DFT-PBE predicts that Al4SbPS3 (space group P-6m2) (at 2 GPa) has a lattice constant a of 7.616 Å, a lattice constant c of 3.678 Å, a density of 3.208 g/cm³, a mean distance to the nearest neighbour of 2.437 Å, a shortest distance from P to its first shell of neighbours of 2.338 Å and a longest distance from P to its first shell of neighbours of 2.338 Å.
Experimentally, TaB2 (P6/mmm) has a = 3.088, c = 3.226 Å (hexagonal) and a density of 12.38 g/cm³. DFT-PBE gives AlB2-type tantalum diboride a lattice constant a of 3.098 Å, a lattice constant c of 3.328 Å, a density of 12.16 g/cm³, a mean distance to the nearest neighbour of 2.007 Å, a shortest distance from Ta to its first shell of neighbours of 2.443 Å and a longest distance from Ta to its first shell of neighbours of 2.443 Å.
DFT-PBEsol gives Pb2SbNbO6 (space group P4/mmm) a lattice constant a of 4.113 Å, a lattice constant c of 8.270 Å, a density of 8.606 g/cm³ and a mean distance to the nearest neighbour of 2.199 Å.
In the lab, Ge (diamond cubic, Fd-3m) shows a density of 5.323 g/cm³ (293 K). DFT-r2SCAN gives germanium-II a lattice constant a of 5.129 Å, a lattice constant c of 2.835 Å, a density of 6.470 g/cm³ and a mean distance to the nearest neighbour of 2.661 Å.
In the lab, Ti3Sn (P63/mmc) shows a = 5.92, c = 4.76 Å (D0_19) and a density of 6 g/cm³. DFT-PBEsol gives D019 Ti3Sn (space group P63/mmc) a lattice constant a of 5.835 Å, a lattice constant c of 4.699 Å, a density of 6.288 g/cm³, a mean distance to the nearest neighbour of 2.880 Å, a shortest distance from Ti to its first shell of neighbours of 2.871 Å and a longest distance from Ti to its first shell of neighbours of 2.964 Å.
DFT-PBE predicts that Ca2ScVO6 (space group I4/m) has a lattice constant a of 5.445 Å, a lattice constant c of 7.897 Å, a density of 3.859 g/cm³, a mean distance to the nearest neighbour of 2.016 Å, a shortest distance from O to its first shell of neighbours of 1.885 Å and a longest distance from O to its first shell of neighbours of 2.085 Å.
DFT-PBEsol predicts that TaNbAsP (space group Imm2) has a lattice constant a of 3.361 Å, a lattice constant b of 3.389 Å, a lattice constant c of 11.46 Å, a density of 9.659 g/cm³, a mean distance to the nearest neighbour of 2.541 Å and a shortest distance from P to its first shell of neighbours of 2.513 Å.
As measured, GaAs (F-43m) at ambient pressure has a density of 5.32 g/cm³ (semi-insulating). DFT-PBEsol gives GaAs (space group P63/mmc) (at 4 GPa) a lattice constant a of 3.653 Å, a lattice constant c of 6.239 Å, a density of 6.661 g/cm³ and a mean distance to the nearest neighbour of 2.623 Å.
Experimentally, unstrained CoAl (cubic, Pm-3m) has a density of 6.04 g/cm³ (theoretical density). DFT-PBEsol gives cobalt aluminide (CoAl) (space group P213) (under biaxial strain of +2.4% in the (111) plane) a lattice constant a of 4.589 Å, a density of 5.912 g/cm³, a mean distance to the nearest neighbour of 2.382 Å, a shortest distance from Al to its first shell of neighbours of 2.348 Å, a longest distance from Al to its first shell of neighbours of 2.893 Å and a strain normal to the (111) plane of -1.917 %.
PBE+U predicts that Li2Cr3TeO8 (space group P63mc) has a lattice constant a of 6.003 Å and a lattice constant c of 9.748 Å.
r2SCAN+D3(BJ) gives WMoS2Se2 (space group P-6m2) (+0.5% uniaxial strain along [1-100]) a lattice constant a of 3.245 Å, a lattice constant c of 12.68 Å, a density of 7.230 g/cm³, a mean distance to the nearest neighbour of 2.467 Å, a shortest distance from Mo to its first shell of neighbours of 2.416 Å and a longest distance from Mo to its first shell of neighbours of 2.421 Å.
DFT-PBE predicts that InGaAl2N4 (space group Pm) (-1% biaxial strain in the (001) plane) has a lattice constant a of 5.213 Å, a lattice constant b of 3.214 Å, a lattice constant c of 5.725 Å, a density of 5.099 g/cm³, a mean distance to the nearest neighbour of 1.929 Å and a shortest distance from In to its first shell of neighbours of 2.101 Å.